| Crystal | Symmetry | Method | Remark | Result |
|---|---|---|---|---|
| HgGaSbTe | R3m, no. 160 | r2SCAN+rVV10 | without scattering by electrons | lattice thermal conductivity κ_a at room temperature from r2SCAN BTE calculations 2.21 W/(m·K); b-axis κ_l at room temperature obtained by solving the BTE with the r²SCAN functional 2.21 W/(m·K); phonon thermal conductivity along the c axis at room temperature from r2SCAN Boltzmann transport calculations 1.23 W/(m·K); directionally averaged lattice thermal conductivity κ_l at room temperature for a monoisotopic composition (Peierls–Boltzmann equation, r2SCAN) 1.90 W/(m·K); lattice thermal conductivity along the most conductive direction at room temperature (BTE, r2SCAN) 2.21 W/(m·K) |
| La₈Ge₅Te | I4̄, no. 82 | DFT (r2SCAN) | the magnetic order is undecided | net magnetic moment μ 0.1 μB per atom |
| NaSi | C2/c, no. 15 | DFT (r2SCAN) | - | net magnetic moment μ 0.0 μB per atom |
| LaMnSbO₆ | Pna2₁, no. 33 | hybrid DFT (HSE06) | - | computed energy band gap 3.1 eV |